LuB2C [Pbam]
functional: DFT-PBEsol
D(E) averaged from about 0.4 eV below to about 0.4 eV above E_F: 0.184 states/eV per atom

ordered CdSiSb0.5As1.5 [C2]
functional: DFT-PBEsol
calculated electronic band gap: 0.32 eV